r2SCAN meta-GGA predicts that a (10-11)-oriented AlB2 surface (space group P6/mmm) (10.2 Å film) has a DOS within ~0.2 eV of E_F of 0.085 states/eV per atom.